Calculated properties

Formula, Space group, Case, Method, Change in the relaxation volume on pairing [Å³], Largest displacement of a host atom [Å], Bader charge of H [e], Shortest H-Cu distance [Å]
Cu, Fm-3m, "pair of hydrogen interstitials, 108-site supercell, H–H distance 4.38 Å, no shared host neighbors, each H coordinated by 6 Cu", r2SCAN meta-GGA, 0.0, 0.04, -0.28, 1.82